First-principles data

## Ba2ZrPbO6 (space group #123)
LDA results
remark: without LO-TO splitting
ω_max(Γ): 725 1/cm